DFT results

Within DFT (r2SCAN), Cu at the Σ3 (112)[1-10] symmetric tilt grain boundary in fcc Rh (substituting for Rh, 1.41 solute atoms per nm²) is found to have a minimum Cu-Rh distance of 2.57 Å, a Bader charge on the copper solute of 0.20 e and an additional expansion perpendicular to the boundary plane vs. the clean boundary of -0.03 Å.